DFT results

Crystal  Case  Theory  Remark  Result
gaseous PMe2(OtBu)  name: (tert-butoxy)dimethylphosphine  B2GP-PLYP-D3(BJ)//ωB97X-D3(BJ)  not checked against measurements  vertical ionization potential 8.20 eV; adiabatic ionization energy 7.38 eV
P21/c monoclinic phase of Hf0.5Zr0.5O2 with Si dopants occupying 6.25% of cation sites  clamped to the polar phase's (001) plane at -1% biaxial strain, in its own lowest orientation, one quasi-random Hf15Zr15Si2O64 cell  r2SCAN+rVV10  not checked against measurements; the monoclinic phase is strongly distorted  min(apc, bpc, cpc) 4.973 Å; intermediate edge length of the pseudocubic cell 5.241 Å; longest pseudocubic lattice parameter 5.377 Å
4H-silicon carbide  C on the Si site neighboring a H interstitial, 4H polytype, charge +1, on the Si site with 4 C at 1.88 to 1.89 Å  DFT-r2SCAN  -  Bader charge on a single C atom at 0.8 Å from the defect centre -0.03 e; q_Bader(C) averaged over 3 atoms 1.8 Å from the defect center -1.81 e; Bader charge on a single C atom at 1.9 Å from the defect centre -2.08 e; q_Bader(Si) averaged over 3 atoms 2.9 Å from the defect center 2.76 e; q_Bader(Si) averaged over 5 atoms 3.0 Å from the defect center 2.69 e; Bader charge on a single C atom at 3.1 Å from the defect centre -2.73 e
the aqueous cleavage of the B-O bond of B(OH)2-OSi(OH)3 (a cluster model of borosilicate glass) by OH⁻  3 further explicit waters, etchant at 1 mol/L, associative path  ωB97M-V/SMD//B3LYP-D4  this method missed its lab check  ΔG‡ component at 25 °C from the electronic energy in vacuum 14.3 kJ mol⁻¹; continuum solvation component of the Gibbs free energy barrier at 25 °C 29.9 kJ mol⁻¹; ZPE contribution to ΔG‡ at 25 °C -0.8 kJ mol⁻¹; thermal enthalpy term ΔH‡_therm of the Gibbs energy of activation at 25 °C -0.9 kJ mol⁻¹; entropic contribution (−TΔS‡) to the Gibbs free energy of activation at 25 °C 1.8 kJ mol⁻¹
amorphous InGaZnO4  reaction Ga-O + H2 → Ga-H + H-O of one molecule with one Ga-O bond, at one 1.86 Å bond picked as typical, with the attacked Ga bonded to 4 O, and the leaving O to 2 Ga, 1 Zn and 1 In at angles of 83°, 98° and 116° to the bond, before the molecule comes  r2SCAN+rVV10  a learned potential made the glass  Bader charge on the attacked Ga atom 1.86 e; q_Bader(leaving O) -1.29 e
rutile (titanium dioxide)  W substituting for Ti, charge +2, atom: O with 1 W at 1.91 Å and 2 Ti at 2.05 to 2.06 Å, 1.9 Å from the defect  HSE06 ΔSCF on r2SCAN geometries  such values missed their lab check  O 1s binding energy shift with respect to the pristine bulk 0.52 eV
gaseous ZnEt2⁺  doublet, cation of: diethylzinc (DEZ)  ωB97X-D3(BJ)  -  Hirshfeld charge on Zn 0.59 e; charge per ethyl group (Hirshfeld) 0.21 e; Hirshfeld spin population on the Zn atom 0.03; Hirshfeld spin population on each ethyl ligand 0.49
gaseous OsMe  name: methylosmium  ωB97M-V//ωB97X-D3(BJ)  -  ground-state spin multiplicity (2S + 1) 4